With r2SCAN, we obtain for NbWAlC (space group P63mc) a D(E) averaged from about 0.2 eV below to about 0.2 eV above E_F of 0.380 states/eV per atom.
With RPBE, we obtain for rock-salt scandium monosulphide (space group Fm-3m, no. 225) ((111) in-plane biaxial strain of +3%) a D(E) averaged from about 0.2 eV below to about 0.2 eV above E_F of 0.571 states/eV per atom, a mean magnitude of the group velocity on the Fermi surface of 6.645 10⁵ m/s, a Drude ħω_p (rms average over x, y and z) of 6.079 eV, an intraband plasma frequency ω_p (E ∥ ab) of 6.066 eV, a c-axis Drude plasma frequency of 6.103 eV and a direction-averaged ρλ of 9.420 10⁻¹⁶ Ω m².